rSCAN gives BaSr$_2$Cl$_6$ (barium strontium chloride) (P-6) (remark: doubtful: it includes the strain energy of another functional's geometry) an excess enthalpy over a mechanical mixture of P-62m BaCl$_2$ and P-62m SrCl$_2$ of -0.490 meV/atom.